PBEsol gives an indium dopant on a platinum site (In<sub>Pt</sub>) in a sheet of platinum diselenide (25% In-doped) a thickness t measured between outermost atomic centres of 2.776 Å, a doped-site bond distance d<sub>avg</sub>, averaged over the 6 nearest neighbours of 2.712 Å and a ΔA<sub>atom</sub>/A<sub>atom</sub> of 1.760 %. rev-vdW-DF2 gives a sheet of GeC (P-6m2) (3 layers) (remark: doubtful) a thickness t measured between outermost atomic centres of 7.052 Å. PBEsol gives the neutral tungsten vacancy (V<sub>W</sub>) in a sheet of tungsten disulfide (36 atoms/cell) a thickness t measured between outermost atomic centres of 3.137 Å, an average nearest-neighbor outward relaxation at the defect site of 0.034 Å and a maximum host-atom displacement Δr<sub>max</sub> of 0.055 Å. PBEsol predicts that an aluminum dopant on a titanium site (Al<sub>Ti</sub>) in a sheet of titanium disulfide (14.3% Al-doped) has a thickness t measured between outermost atomic centres of 2.859 Å, a doped-site bond distance d<sub>avg</sub>, averaged over the 6 nearest neighbours of 2.406 Å and a ΔA<sub>atom</sub>/A<sub>atom</sub> of -0.318 %. PBE gives a neutral selenium antisite on the silicon site (Se<sub>Si</sub>) in a sheet of HgSiCSe (+1.5% in-plane biaxial strain, 36-atom supercell) a thickness t measured between outermost atomic centres of 3.541 Å, an average nearest-neighbor outward relaxation at the defect site of 0.093 Å and a maximum host-atom displacement Δr<sub>max</sub> of 0.576 Å. PBEsol predicts that Sb substituting for Sn in a sheet of TiSnSe4 (25% Sb) has a thickness t measured between outermost atomic centres of 3.177 Å, a doped-site bond distance d<sub>avg</sub>, averaged over the 6 nearest neighbours of 2.717 Å and a ΔA<sub>atom</sub>/A<sub>atom</sub> of 0.462 %. PBE predicts that a neutral selenium antisite on the sulfur site (Se<sub>S</sub>) (site 2 of 4) in a sheet of Hf<sub>3</sub>S<sub>4</sub>Se<sub>2</sub> (27 atoms/cell) has a thickness t measured between outermost atomic centres of 3.075 Å, an average nearest-neighbor outward relaxation at the defect site of 0.014 Å and a maximum host-atom displacement Δr<sub>max</sub> of 0.021 Å. PBEsol predicts that a substitutional nitrogen impurity (N<sub>C</sub>) in a sheet of carbon (biaxial strain ε<sub>∥</sub> = +1.5%, N doping level 3.12%) has a thickness t measured between outermost atomic centres of 0.000 Å, a doped-site bond distance d<sub>avg</sub>, averaged over the 3 nearest neighbours of 1.433 Å and a ΔA<sub>atom</sub>/A<sub>atom</sub> of 0.000 %. PBEsol gives the neutral zirconium vacancy (V<sub>Zr</sub>) in a sheet of HfZrO<sub>3</sub>Te (24 atoms/cell) a thickness t measured between outermost atomic centres of 5.770 Å, an average nearest-neighbor outward relaxation at the defect site of 0.133 Å and a maximum host-atom displacement Δr<sub>max</sub> of 0.239 Å. PBEsol gives the neutral palladium vacancy (V<sub>Pd</sub>) in a sheet of PtPdS<sub>4</sub> (36 atoms/cell) a thickness t measured between outermost atomic centres of 3.478 Å, an average nearest-neighbor outward relaxation at the defect site of -0.157 Å and a maximum host-atom displacement Δr<sub>max</sub> of 0.615 Å. r2SCAN gives Ta substituting for W in a sheet of WMoS3Te (16.7% Ta) a thickness t measured between outermost atomic centres of 3.489 Å, a doped-site bond distance d<sub>avg</sub>, averaged over the 4 nearest neighbours of 2.437 Å and a ΔA<sub>atom</sub>/A<sub>atom</sub> of 1.385 %. r2SCAN gives a neutral Sb vacancy (site 1 of 3) in a sheet of Sb3GaSe4Te2 (20-atom cell) a thickness t measured between outermost atomic centres of 6.641 Å, an average nearest-neighbor outward relaxation at the defect site of -0.021 Å and a maximum host-atom displacement Δr<sub>max</sub> of 0.257 Å. PBEsol predicts that P substituting for S (site 3 of 5) in a sheet of HfSn2S5Se (10% P) has a thickness t measured between outermost atomic centres of 3.295 Å, a doped-site bond distance d<sub>avg</sub>, averaged over the 3 nearest neighbours of 2.582 Å and a ΔA<sub>atom</sub>/A<sub>atom</sub> of -0.487 %. PBE predicts that an indium dopant on a hafnium site (In<sub>Hf</sub>) in a sheet of HfTiS<sub>2</sub>Se<sub>2</sub> (16.7% In-doped) has a thickness t measured between outermost atomic centres of 3.130 Å, a doped-site bond distance d<sub>avg</sub>, averaged over the 6 nearest neighbours of 2.706 Å and a ΔA<sub>atom</sub>/A<sub>atom</sub> of 0.123 %. LDA gives the neutral niobium vacancy (V<sub>Nb</sub>) in a sheet of NbWS<sub>4</sub> (36 atoms/cell) a thickness t measured between outermost atomic centres of 3.118 Å, an average nearest-neighbor outward relaxation at the defect site of -0.071 Å and a maximum host-atom displacement Δr<sub>max</sub> of 0.130 Å. PBE predicts that a neutral Sb-on-Te antisite (site 1 of 4) in a sheet of BiSb3Se2Te4 (20-atom cell) has a thickness t measured between outermost atomic centres of 7.204 Å, an average nearest-neighbor outward relaxation at the defect site of -0.088 Å and a maximum host-atom displacement Δr<sub>max</sub> of 0.173 Å. PBE gives a neutral yttrium antisite on the zirconium site (Y<sub>Zr</sub>) in a sheet of YZrCl<sub>2</sub> (36 atoms/cell) a thickness t measured between outermost atomic centres of 6.225 Å, an average nearest-neighbor outward relaxation at the defect site of 0.192 Å and a maximum host-atom displacement Δr<sub>max</sub> of 0.195 Å. PBEsol gives a neutral magnesium antisite on the iodine site (Mg<sub>I</sub>) in a sheet of magnesium iodide (36 atoms/cell) a thickness t measured between outermost atomic centres of 4.317 Å, an average nearest-neighbor outward relaxation at the defect site of -0.122 Å and a maximum host-atom displacement Δr<sub>max</sub> of 0.254 Å. PBE gives the neutral sulfur vacancy (V<sub>S</sub>) in a sheet of GeSSe (36 atoms/cell) a thickness t measured between outermost atomic centres of 3.040 Å, an average nearest-neighbor outward relaxation at the defect site of 0.318 Å and a maximum host-atom displacement Δr<sub>max</sub> of 0.323 Å. rVV10 gives a two-dimensional (2D) nanosheet of triclinic AuH<sub>4</sub>CoO<sub>4</sub> (#2) (2-layer-thick film) a thickness t measured between outermost atomic centres of 8.702 Å. r2SCAN predicts that a vanadium dopant on a molybdenum site in a sheet of molybdenum diselenide (14.3% V-doped) has a thickness t measured between outermost atomic centres of 3.327 Å, a doped-site bond distance d<sub>avg</sub>, averaged over the 6 nearest neighbours of 2.490 Å and a ΔA<sub>atom</sub>/A<sub>atom</sub> of 0.407 %. PBE gives the neutral molybdenum vacancy (V<sub>Mo</sub>) in a sheet of molybdenum ditelluride (36 atoms/cell) a thickness t measured between outermost atomic centres of 4.176 Å, an average nearest-neighbor outward relaxation at the defect site of -0.024 Å and a maximum host-atom displacement Δr<sub>max</sub> of 0.446 Å. PBEsol predicts that an antimony dopant on a tellurium site (Sb<sub>Te</sub>) (site 4 of 4) in a sheet of Ga<sub>3</sub>Te<sub>2</sub>Se (12.5% Sb-doped) has a thickness t measured between outermost atomic centres of 5.543 Å, a doped-site bond distance d<sub>avg</sub>, averaged over the 3 nearest neighbours of 2.665 Å and a ΔA<sub>atom</sub>/A<sub>atom</sub> of -1.828 %. LDA gives a neutral S-on-Se antisite in a sheet of SnPbSSe (36-atom cell) a thickness t measured between outermost atomic centres of 2.842 Å, an average nearest-neighbor outward relaxation at the defect site of -0.048 Å and a maximum host-atom displacement Δr<sub>max</sub> of 0.087 Å. PBEsol gives the neutral sulfur vacancy (V<sub>S</sub>) in a sheet of niobium disulfide (36 atoms/cell) a thickness t measured between outermost atomic centres of 3.178 Å, an average nearest-neighbor outward relaxation at the defect site of 0.232 Å and a maximum host-atom displacement Δr<sub>max</sub> of 0.540 Å. PBE gives the neutral selenium vacancy (V<sub>Se</sub>) in a sheet of Ge<sub>2</sub>SSe (32 atoms/cell) a thickness t measured between outermost atomic centres of 2.569 Å, an average nearest-neighbor outward relaxation at the defect site of -0.447 Å and a maximum host-atom displacement Δr<sub>max</sub> of 0.677 Å. PBEsol predicts that a neutral nitrogen antisite on the boron site (N<sub>B</sub>) in a sheet of boron nitride (32 atoms/cell) has a thickness t measured between outermost atomic centres of 0.571 Å, an average nearest-neighbor outward relaxation at the defect site of -0.049 Å and a maximum host-atom displacement Δr<sub>max</sub> of 0.088 Å. PBEsol gives an iodine dopant on a selenium site (I<sub>Se</sub>) in a sheet of SnSeTe (8.33% I-doped) a thickness t measured between outermost atomic centres of 3.812 Å, a doped-site bond distance d<sub>avg</sub>, averaged over the 3 nearest neighbours of 3.154 Å and a ΔA<sub>atom</sub>/A<sub>atom</sub> of 2.362 %. PBE gives the neutral sulfur vacancy (V<sub>S</sub>) (site 1 of 3) in a sheet of Sn<sub>2</sub>PtS<sub>3</sub>Se<sub>3</sub> (27 atoms/cell) a thickness t measured between outermost atomic centres of 3.254 Å, an average nearest-neighbor outward relaxation at the defect site of 0.094 Å and a maximum host-atom displacement Δr<sub>max</sub> of 0.204 Å. PBEsol gives a copper dopant on an iron site (Cu<sub>Fe</sub>) in a sheet of iron(II) bromide (8.33% Cu-doped) a thickness t measured between outermost atomic centres of 3.007 Å, a doped-site bond distance d<sub>avg</sub>, averaged over the 6 nearest neighbours of 2.588 Å and a ΔA<sub>atom</sub>/A<sub>atom</sub> of 0.622 %. PBEsol predicts that a neutral Ge vacancy in a sheet of GeBi2Te4 (28-atom cell) has a thickness t measured between outermost atomic centres of 10.99 Å, an average nearest-neighbor outward relaxation at the defect site of -0.229 Å and a maximum host-atom displacement Δr<sub>max</sub> of 0.243 Å. PBEsol predicts that S substituting for Cl in a sheet of VOCl (12.5% S) has a thickness t measured between outermost atomic centres of 5.147 Å, a doped-site bond distance d<sub>avg</sub>, averaged over the 2 nearest neighbours of 2.196 Å and a ΔA<sub>atom</sub>/A<sub>atom</sub> of -1.782 %.